DFT results

crystal & symmetry & case & theory & remark & result \\
\hline
an extra Co atom in amorphous TiO2 & - & charge +2, mean over cells & PBEsol on r²SCAN geometries & not checked against measurements; a learned potential made the glass; a saddle is unconfirmed & overall barrier to travel 10 Å from the most stable position 1.64 eV \\
wurtzite CoO(0001) with 5.7 bridging OH per nm² (a model of cobalt's native oxide) & - & reaction [C6H5N]H* + HfCl4 → [C6H5N]HfCl3* + HCl at a full inhibitor layer of aniline (bound by aniline + OH* → C6H6N* + H2O; 3.6 per nm²), 1.40 nm² cell, gas at 10 Pa & transition-state theory on rev-vdW-DF2//r²SCAN+rVV10 & not checked against measurements; from a constrained structure, not a true saddle; the products lie above the transition state; this method nearly closes the oxide's gap; with estimated vibrations & log k (base 10, k in s⁻¹) for the surface reaction from the adsorbed state at 250 °C -21.7 \\
gas-phase ligand exchange Ru(EtCp)2 + AlCl3 → Ru(EtCp)Cl + Al(EtCp)Cl2 & - & - & transition-state theory with Eckart tunneling on ωB97M-V//ωB97X-D3(BJ) & not checked against measurements; in ωB97M-V at 300 °C it's limited by the products' separation, so only an upper bound & log10(k∞/k_coll) at 100 °C -31.2; log10(k∞/k_coll) at 200 °C -24.1; log10(k∞/k_coll) at 300 °C -19.5; log10(k∞/k_coll) at 400 °C -16.3 \\
BaAl2 & Fd-3m & relaxed using the r2SCAN functional & r²SCAN + SOC + Boltzmann transport with a constant mean free path & the same calculation in r2SCAN missed its lab check; the mean Hall coefficient's sign depends on the scattering that is assumed & normal Hall coefficient at 295 K (low field, negative for n-type conduction) 4.11 ×10⁻¹⁰ m³/C \\
wolfram & Pm-3n & H–vacancy complex, the lowest of the inequivalent W sites, vacancies in equilibrium, under 1 bar of H2, if no compound forms & PBEsol on rescaled r²SCAN geometries & not checked against measurements & base-10 logarithm of the solid solubility of hydrogen at 100 °C in atoms per matrix atom -46.3; base-10 logarithm of the solid solubility of hydrogen at 400 °C in atoms per matrix atom -26.9; base-10 logarithm of the solid solubility of hydrogen at 800 °C in atoms per matrix atom -17.8 \\
oxygen-deficient ferroelectric o-phase Hf0.5Zr0.5O2 (Pca2_1), uncompensated, O-site vacancy fraction 1.56% & - & (001) film, 0% epitaxial strain, one Hf16Zr16O63 SQS supercell & r²SCAN+rVV10 & not checked against measurements & mean static dielectric constant at fixed strain 22.9; through-thickness static dielectric constant at fixed strain 23.8; direction-averaged optical permittivity 5.09; clamped static relative permittivity along a (long axis) 20.2; strain-clamped static dielectric constant εbb 24.7; static dielectric constant along the polar c axis at fixed strain 23.8 \\
gaseous BOCl & - & name: chlorooxoboron & B2GP-PLYP-D3(BJ)//ωB97X-D3(BJ) & not checked against measurements & first vertical ionization energy 12.85 eV; adiabatic ionization energy 12.45 eV; adiabatic electron affinity Eea 0.11 eV; vertical detachment energy of the anion 1.76 eV \\
amorphous In-Zn-O with In:Zn = 1:1 & - & In atom (bonded to 5 O; to 4 O without the defect; 2.72 Å from the defect) at interstitial H (charge -1; as a hydroxyl; nearest metals In at 2.7 Å, In at 2.7 Å, In at 2.9 Å, In at 3.1 Å and Zn at 3.1 Å) & LAK on r²SCAN geometries & such values missed their lab check, which had only other elements; a learned potential made the glass; it may ionize in a larger cell; metals trap two of the electrons, and in HSE06 such forms are almost never as stable as charge +1; includes a lasting rearrangement of the glass & nuclear quadrupole interaction constant C_Q(¹¹⁵In) -191 MHz \\
amorphous InGaZnO4 generated with a cooling rate of 270 K/ps & - & In atom (with a share of the trapped electrons; neighbours O at 2.08, 2.10 and 2.23 Å; nearest metal Zn at 2.66 Å; 1.57 Å from the defect) at an O vacancy holding one H (charge -1; as H on metal; the missing O was bonded to 1 In and 3 Zn; nearest metals In at 1.6 Å, In at 1.8 Å, Zn at 2.0 Å, Zn at 3.6 Å and In at 3.9 Å) & r²SCAN ΔSCF & not checked against measurements; a learned potential made the glass; metals trap two of the electrons, and in HSE06 such forms are almost never as stable as charge +1; includes a lasting rearrangement of the glass; without the cell's charged background, about 0.2 eV higher per unit of positive charge & indium 3d core-level binding energy minus its mean value in the film without defects 0.43 eV \\
Cp adsorbed on Ir(211) & - & - & rev-vdW-DF2 & this method missed its lab check & formation energy (reference species: CH4(g), H2(g)) 3.14 eV \\
tantalum monocarbide & Fm-3m & Ag solute, rich conditions defined by equilibrium with the elemental solids or by vacancy formation energies falling to zero, other intermetallic or compound phases disregarded & optB86b-vdW on r²SCAN geometries & not checked against measurements & equilibrium Ea for interstitial diffusion from the ground-state site, Ta-rich 8.35 eV; equilibrium Ea for interstitial diffusion from the ground-state site, C-rich 8.94 eV \\
α-cristobalite SiO2(101) with 4.9 single silanols per nm² & - & reaction O-Ru(EtCp)* + N2H4 → O-Ru(NHNH2)* + EtCpH (co-reactant's ligand exchange; following O-H* + Ru(EtCp)(dmpd) → O-Ru(EtCp)* + Hdmpd; the grafted Ru is bonded to one O and one OH of the surface; dmpd = 2,4-dimethylpentadienyl), 1.63 nm² cell & RPBE//r²SCAN+rVV10 & r2SCAN+rVV10 missed its lab check on barriers; a spin crossing wasn't calculated; the reference surface relaxed to a lower form & surface reaction barrier from the adsorbed reactant, E_act 1.84 eV; ETS relative to separated reactants 0.88 eV; reverse activation barrier with an intermediate as starting state 1.15 eV; ΔE‡_overall, largest rise from any state to a subsequent one, desorption step included 2.78 eV \\
MgO & Fm-3m & Mn on Mg's site, neutral, 5 unpaired electrons & HSE06 (partly with r²SCAN force constants) + T-matrix and Boltzmann transport & the same calculation in r2SCAN missed its lab check; leaves out scattering by the defect's spin or reorientation & defect density required to reduce the lattice thermal conductivity by 10% at 300 K 5.7e+19 per cm³ \\
the reactant complex of the gas-phase abstraction Ir(EtCp)(cod) + OH → Ir(cyclo[C(CH2CH2)CHCHCHCH])(cod) + H2O & - & doublet; cod: 1,5-cyclooctadiene & r²SCAN-D4//ωB97X-D3(BJ) & not checked against measurements & ΔH(298 K) relative to separated reactants -80.3 kJ mol⁻¹ \\
ordered Hf0.5Zr0.5O2 & Pc & interstitial fluorine atom, ordered phase of the alloy, lowest-energy point on the hopping path & r2SCAN meta-GGA & a rival form or path lies close; not checked against measurements & relaxation volume of the defect with charge -1, electron chemical potential at the VBM 6.0 Å³; Ω_rel for q = -1 with EF at the conduction-band minimum 3.9 Å³ \\
missing O atom near the interface of amorphous HfO2 with amorphous InGaZnO4 & - & layer: amorphous InGaZnO4, distance from interface 2: 6.5 Å, bonded atoms: 1 Ga + 1 In + 1 Zn, Fermi level: VBM of a-InGaZnO4, reference: O2 molecules & HISS & one site in one model; a nearby site is lower; a lower state of another sort isn't counted; a lower structure may be missing; not checked against measurements & formation energy of the defect with charge q = +2 -1.23 eV \\
electron-induced loss of a singly charged chlorine cation from gas-phase AlCl2Br leaving neutral AlClBr and 2 free electrons & - & - & PBE0-D3(BJ)//ωB97X-D3(BJ) & not checked against measurements & thermochemical threshold at 0 K 17.75 eV \\
In-Ga-Zn oxide (amorphous, 1:2:1 metal atomic ratio) & - & Ga atom (with a share of the trapped electrons; neighbours O at 1.84, 1.91 and 1.97 Å; nearest metal In at 2.55 Å; 2.6 Å from the defect) at an O vacancy holding one H (charge -1; as H on metal; the missing O was bonded to 1 In, 1 Ga and 1 Zn; nearest metals In at 2.0 Å, Zn at 2.1 Å, Ga at 2.6 Å, Ga at 3.2 Å and Zn at 3.5 Å) & HSE06 on r²SCAN geometries & such values missed their lab check; a learned potential made the glass; metals trap two of the electrons, and in HSE06 such forms are almost never as stable as charge +1; includes a lasting rearrangement of the glass & ⁷¹Ga quadrupolar coupling constant C_Q 27.8 MHz; quadrupolar asymmetry 0.20 \\
acetic acid adsorbed on amorphous HfO2 with 6.7 OH per nm² & - & molecular adsorption, coverage 0.84 nm⁻² & RPA+rSE@PBEsol//r²SCAN+rVV10 & not checked against measurements; one small patch, and a learned potential made the glass & E_ads (negative for stable adsorption) -1.29 eV \\
Pt8In2As & P4/mmm & relaxed using the r2SCAN functional & r²SCAN + SOC + Boltzmann transport with a constant mean free path & the same calculation in r2SCAN missed its lab check & ordinary low-field Hall coefficient RH for B ∥ a at 295 K (negative for electrons) 10.1 ×10⁻¹⁰ m³/C; low-field ordinary Hall coeff. (295 K, B ∥ c, n-type negative) 10.4 ×10⁻¹⁰ m³/C; ordinary Hall coefficient R0 in the weak-field limit at 295 K, averaged over directions (negative for electron-like carriers) 10.2 ×10⁻¹⁰ m³/C \\
gaseous HfCl(OH) & - & name: chloro(hydroxo)hafnium & ωB97X-D3(BJ) & - & q_Hirshfeld(Hf) 0.44 e; q_Hirshfeld(Cl) -0.25 e; Hirshfeld charge on the hydroxyl group -0.19 e \\
pair of neutral Nb and Ir atoms in vacuum & - & lowest electronic state obtained, classical binary collision, repulsive part of the potential only, energy in the centre-of-mass frame & scalar-relativistic MP2 & not checked against measurements; far from CCSD(T), as second order isn't enough & momentum-transfer cross section at 100 eV 4.74 Å²; momentum-transfer cross section at 300 eV 3.26 Å²; momentum-transfer cross section at 1000 eV 1.95 Å²; momentum-transfer cross section at 3000 eV 1.09 Å² \\
the gas-phase ion-pair formation e⁻ + CH2ClCH2Cl → CH2Cl⁺ + CH2Cl⁻ + e⁻ & - & parent molecule: 1,2-dichloroethane & PBE0-D3(BJ)//ωB97X-D3(BJ) & not checked against measurements & thermochemical threshold at 0 K 11.91 eV \\
bixbyite indium sesquioxide & Ia-3 & oxygen self-interstitial neighboring an interstitial hydrogen atom, C1-symmetric defect with net charge +1 & PBEsol at r²SCAN's lattice & - & shortest H–O bond length at the defect (80-site supercell, single k-point) 1.066 Å; hydrogen–oxygen contact distance to the closest acceptor in front of the defect's H (supercell of 80 sites, single-k-point sampling) 1.388 Å; O–H bond distance (2nd shortest at the defect center) in a 80-site supercell with single-k-point sampling 1.388 Å \\
LuAu3 & Pmmn & after r2SCAN structural relaxation, unit cell with a < c < b & r²SCAN + SOC & - & ballistic conductance per unit area across the (111) plane 0.519 ×10¹⁵ S/m² \\
amorphous Al2O3 with 7.2 OH/nm² & - & reaction PH3 → PH2* + H*, supercell area of 1.11 nm² & r²SCAN+rVV10 & one patch of a glass that a learned potential made; the slab has a lower form & transition-state Bader charge of the reacting O atom -1.47 e; transition-state Bader charge of the reacting Al atom 2.57 e; transition-state Bader charge of the reacting P atom 1.54 e; transition-state Bader charge of the reacting H atom -0.55 e \\
the gas-phase abstraction MoF5 + CH3 → MoF4 + CH3F & - & - & CCSD(T)//ωB97X-D3(BJ) & the same calculation in ωB97M-V missed its lab check on activation energies; a large T1 diagnostic; its basis overbinds saddles with such heavy atoms, so the barrier is probably too low & enthalpy of activation at 298 K (triplet pathway, from separated reactants) 60.2 kJ mol⁻¹ \\
wurtzite GaN alloyed with Ca and Hf at 8.33% and 8.33% of the cation sites, respectively & - & (0001) film, εxx = εyy = -2%, single SQS cell (Ga40Ca4Hf4N48), single ferroelectric domain & r²SCAN+rVV10 & - & clamped-ion term e33^(0) -0.92 C/m2; e33 (internal-strain contribution) 1.67 C/m2; frozen-ion elastic constant C33 433 GPa \\
wurtzite AlN with Ca on 16.7% of the cation sites and Si on 16.7% of the cation sites & - & (0001) film at +2% biaxial strain, one quasi-random Al32Ca8Si8N48 cell, single domain & DFT-LDA & the same calculation in r2SCAN+rVV10 missed its lab check & d33,eff of a clamped film along the film normal 6.78 pm/V \\
dissociation step *MoO(OH)Br2 → *MoOBr2 + *OH on the (110) facet of Mo & - & - & r²SCAN+rVV10//rev-vdW-DF2 & the same calculation in rev-vdW-DF2 missed its lab check; further bonds break past the saddle & reaction barrier measured from the adsorbed reactant 0.98 eV \\
the reaction SiF2I2* → SiF2I* + I* on Si-terminated IrSi(011) (axes b < a < c) & - & - & harmonic transition-state theory on optB88-vdW//rev-vdW-DF2 & the same calculation in rev-vdW-DF2 missed its lab check on barriers & log10(k1/s⁻¹), forward step, T = 200 °C 11.2; log10(k1/s⁻¹), forward step, T = 300 °C 11.5; log10(k1/s⁻¹), forward step, T = 400 °C 11.8; log10 of the backward rate constant in site⁻¹ s⁻¹ at 300 °C and unit coverages -3.8; log10 of the fraction of gas-phase collisions with the surface that lead to reaction at 300 °C -0.1 \\
YRh3B2 & P6/mmm & relaxed using the r2SCAN functional & PBEsol + Boltzmann transport with a constant mean free path & the same calculation in r2SCAN missed its lab check; a component's sign depends on the scattering that is assumed; so anisotropic that a polycrystal's value can lie far from the mean & ordinary low-field Hall coefficient RH for B ∥ a at 295 K (negative for electrons) 1.35 ×10⁻¹⁰ m³/C; low-field ordinary Hall coeff. (295 K, B ∥ c, n-type negative) -0.155 ×10⁻¹⁰ m³/C; ordinary Hall coefficient R0 in the weak-field limit at 295 K, averaged over directions (negative for electron-like carriers) 0.846 ×10⁻¹⁰ m³/C \\